DFT results

With DFT (PBEsol), we obtain for Zr2CaBaO6 in Pm a conduction-band effective mass of 0.57 m_e.
Calculations on YScTa2O8 in P2 (+1.6% biaxial strain in the (001) plane, other dimensions held) with DFT (PBE) (remark: doubtful) yield a conduction-band effective mass of 2.70 m_e.
Calculations on NaTaSeS in P-6m2 with DFT (LDA) yield a conduction-band effective mass of 0.45 m_e.
With DFT (PBE), we obtain for AlGaIn2N4 in Pm a conduction-band effective mass of 0.09 m_e.
Calculations on Sr6Li2SbAsO12 in R-3 ((11-20) in-plane biaxial strain of +0.8%) with DFT (r2SCAN) yield a conduction-band effective mass of 0.45 m_e.
With DFT (PBEsol), we obtain for Rb4TiPtCl12 in P-3m1 a conduction-band effective mass of 1.08 m_e.
With DFT (PBEsol), we obtain for CdS in P3m1 ((0001) in-plane biaxial strain of +3%) a conduction-band effective mass of 0.11 m_e. When unstrained CdS (wurtzite, P63mc) is measured, the electron mass is 0.21 m_e (300 K).
Calculations on SnGe2SiO8 in P3m1 with DFT (r2SCAN) yield a conduction-band effective mass of 0.42 m_e.
Calculations on InScAl2N4 in P2/m with DFT (PBEsol) (remark: doubtful) yield a conduction-band effective mass of 0.54 m_e.
With rev-vdW-DF2, we obtain for ZnSnO2 in C2/m a conduction-band effective mass of 0.15 m_e.
Calculations on Bi2S3 in Pnma (on the lattice of Bi2Se3) with DFT (PBE) yield a conduction-band effective mass of 0.37 m_e.
Calculations on CdPb3Se4 in C2/m ((100) in-plane biaxial strain of +1.5%) with DFT (PBE) yield a conduction-band effective mass of 0.20 m_e.
With DFT (PBEsol), we obtain for Ruddlesden-Popper Sr2ZrO4 in I4/mmm (-4.5% biaxial strain in the (001) plane) (remark: doubtful) a conduction-band effective mass of 0.47 m_e.
With GLLB-SC, we obtain for GaB3N2P2 in Pmm2 (at 8 GPa) a conduction-band effective mass of 0.42 m_e.
Calculations on PbZrBa2O6 in Fm-3m with optB88-vdW yield a conduction-band effective mass of 0.37 m_e.
Calculations on TaAlO4 in C2/m (under uniaxial strain of -2.25% in the [010] direction) with DFT (r2SCAN) (remark: doubtful) yield a conduction-band effective mass of 1.32 m_e.